Task: estimate the HSE06 result for HfGeTi2O8 (space group P422) (at 20 GPa).
Answer: calculated bandgap energy 2.02 eV

Q: What does GW (G0W0@PBE) give for cubic ZrSrO₃?
A: The calculated minimum direct band gap is 5.221 eV.

Q: What does PBE give for scandium vanadium arsenide (ScV₃As₅) (space group P-62m) (pressurized to 6 GPa)?
A: The magnetization M is 0.23 μB/atom.

Q: What does r2SCAN give for RuCo2Si6 (space group P-3m1) (+2% biaxial strain in the (11-20) plane)?
A: The density of states N(E) averaged over approximately E_F ± 0.2 eV is 0.340 states/eV per atom and the average in-plane stress (σ_xx + σ_yy)/2 (tensile > 0) is 5.167 GPa.